{"compound": "B(OEt)3 adsorbed on bare Cu(111)", "system": "coverage 0.67 per nm², intact", "method": "r2SCAN+rVV10", "shortest bond from adsorbate H to surface Cu [Å]": 2.31, "largest change in C–H bond distance upon adsorption [Å]": 0.013}